formula	system	functional	remark	lowest segregation energy relative to the same kind of site in bulk CuAl2 (negative if bound) [eV]
Cu substituting for Al at the (211) twin boundary in θ-CuAl2	solute coverage 1.36 atoms/nm²	DFT-PBEsol	not checked against measurements; may include another fault beside the boundary	-0.46